First-principles data

[r2SCAN meta-GGA] silicon-I, substitutional Sc impurity, most stable geometry for each charge state: relaxation volume (charge +1, Fermi level at the valence band top) = 5.1 Å³, relaxation volume (charge +1, Fermi level at the conduction band bottom) = 2.3 Å³, slope of the formation energy with tensile biaxial strain in the (001) plane (charge +1, Fermi level at the valence band top) = -39 meV/%, slope of the formation energy with tensile strain under uniaxial stress along [110] (charge +1, Fermi level at the valence band top, minimum over orientations) = -89 meV/%, slope of the formation energy with tensile strain under uniaxial stress along [110] (charge +1, Fermi level at the valence band top, maximum over orientations) = 52 meV/%
[HSE06 hybrid DFT] zinc blende SiGe, B interstitial, chemically ordered alloy, most stable configuration at every charge state (remark: not checked against measurements): relaxation volume (charge -1, Fermi level at the valence band top) = 2.2 Å³, relaxation volume (charge -1, Fermi level at the conduction band bottom) = 5.0 Å³, slope of the formation energy with tensile biaxial strain in the (001) plane (charge -1, Fermi level at the valence band top, minimum over orientations) = -81 meV/%, slope of the formation energy with tensile biaxial strain in the (001) plane (charge -1, Fermi level at the valence band top, maximum over orientations) = 18 meV/%, slope of the formation energy with tensile strain under uniaxial stress along [110] (charge -1, Fermi level at the valence band top, minimum over orientations) = -147 meV/%, slope of the formation energy with tensile strain under uniaxial stress along [110] (charge -1, Fermi level at the valence band top, maximum over orientations) = 69 meV/%